compound, symmetry, system, method, remark, result
CH₃NH₂ on the (10-15) surface of ruthenium, -, -, rev-vdW-DF2, -, change in zero-point vibrational energy (ZPVE) upon adsorption 0.07 eV; q_Bader(ads) 0.12 e; ΔΦ upon adsorption (1 adsorbate per 1.35 nm²) -0.68 eV; maximum harmonic vibrational wavenumber of the adsorbate 3381 cm^-1
tetragonal TiAl₃ (titanium trialuminide), I4/mmm, "Li_Al defect, the lowest of the inequivalent sites, rich limits set by the pure elements or spontaneous vacancies, ignoring other compounds", optB86b-vdW on r2SCAN geometries, not checked against measurements, "Li impurity formation energy in the Ti-rich limit, referenced to bulk Li 0.58 eV; Li impurity formation energy in the Al-rich limit, referenced to bulk Li 1.12 eV"
the gas-phase dissociative ionization e⁻ + PdCp → Pd + Cp⁺ + 2 e⁻, -, -, CCSD(T)//ωB97X-D3(BJ), not checked against measurements; a structure keeps a stray imaginary mode, thermochemical threshold E_th(0 K) 10.38 eV
C, Fd-3m, "Ca on C's site, charge -2, no free-carrier scattering", r2SCAN + T-matrix and Boltzmann transport, this method missed its lab check on dopants that give free carriers, lattice thermal conductivity (LTC) with 1 × 10^17 defects/cm^3 at T = 300 K 2330 W/(m·K); κ_lat(300 K) at a defect concentration of 1×10¹⁸ cm⁻³ 2200 W/(m·K); phononic thermal conductivity at 300 K with 1 × 10¹⁹ defects per cubic centimetre 1490 W/(m·K); lattice thermal conductivity at 300 K for a defect concentration of 1 × 10²⁰ cm⁻³ 462 W/(m·K)
bare W(110) surface, -, "reaction RuCp2 → C10H9Ru* + H* (by C-H scission; RuCp2 = bis(cyclopentadienyl)ruthenium), 1.13 nm² cell, gas at 10 Pa", transition-state theory on rev-vdW-DF2//r2SCAN+rVV10, this method missed its lab check on sticking probabilities; crowded by its periodic images; the adsorbed molecule has a nearly broken bond; with estimated vibrations, Arrhenius E_a of the reaction from the adsorbed state at 250 °C 0.07 eV; decadic logarithm of the rate coefficient in s⁻¹ for reaction out of the adsorbed state at 250 °C 12.4
Si vacancy defect near the (110) Si/SiO₂ interface, -, "4.7 Å into the Si from interface 1, at a site bonded to 4 Si", r²SCAN, one site in one model; a nearby site is lower; a lower state of another sort isn't counted; the same calculation in HSE06 missed its lab check, effective correlation energy U for defect charge q = +1 0.07 eV; effective correlation energy U for defect charge q = 0 0.74 eV
amorphous indium gallium oxide with an atomic In:Ga ratio of 2:1, -, "O atom (bonded to 1 In and 2 Ga; 2.70 Å from the defect) at an O vacancy (charge +2; the missing O was bonded to 1 In and 2 Ga; nearest metals Ga at 2.3 Å, Ga at 2.4 Å, In at 2.4 Å, Ga at 3.1 Å and Ga at 3.1 Å)", r²SCAN, "not checked against measurements; a learned potential made the glass; the structure isn't a minimum in HSE06; includes a lasting rearrangement of the glass; without the cell's charged background, about 0.2 eV higher per unit of positive charge; with the core hole its sign may differ", initial-state oxygen 1s core-electron binding energy minus its mean value in the film without defects 0.00 eV; initial-state O 1s core-level binding energy shift relative to the same atom in the defect-free structure 0.24 eV
Pca2₁ ZrO₂ with an uncompensated oxygen-vacancy concentration of 3.12% of the O sublattice, -, "(001) film at 0% biaxial strain, Zr32O62 cell, single domain, axis 1 the long one and 3 along the polarization as counted from fluorite", r²SCAN, not checked against measurements, "out-of-plane d33,f of a substrate-clamped film -5.28 pm/V"
gas-phase reaction Ba(EtCp)2 → Ba(EtCp) + EtCp, -, -, a collision-limit estimate on ωB97M-V//PBE0-D3(BJ), not checked against measurements, log10 of an upper bound on the high-pressure rate constant in s⁻¹ at 200 °C -21.6; log10 of an upper bound on the high-pressure rate constant in s⁻¹ at 300 °C -14.2; log10 of an upper bound on the high-pressure rate constant in s⁻¹ at 400 °C -9.0
Pd(111) slab with a single Sn-for-Pd substitution at 2.3 Å depth, -, -, rev-vdW-DF2, this method missed its lab check on pure metals, "substitution energy E_sub (Sn from solid α-Sn, Pd to solid Pd) -2.36 eV; energy of segregation from the corresponding site 4.5 Å deep to this site (negative if favorable) -0.15 eV"
aqueous cleavage of the Hf-O bond of Hf(OH)3-OZr(OH)3 (a cluster model of doped or mixed HfO2) by HF with H3O⁺, -, "3 further explicit waters, etchant at 1 mol/L, its parts already together, a second alternative to the lowest path found, a path on which the metal first binds the new group", ωB97M-V/C-PCM//B3LYP-D4, "this method missed its lab check; the metal has fewer neighbors than in many solids, so may react far more easily than its film; the metal may hold too few waters; ωB97M-V's barriers on metals are below measured ones; forms with a further bridge, which can be much lower, were left out", maximum Gibbs energy rise from the reactants or any minimum to a later transition state at 25 °C 105.7 kJ mol⁻¹
IrF on the (211) surface of iridium, -, -, optB88-vdW//rev-vdW-DF2, the same calculation in rev-vdW-DF2 missed its lab check, "formation energy (reference species: Ir(s), HF(g), H₂(g)) -0.31 eV"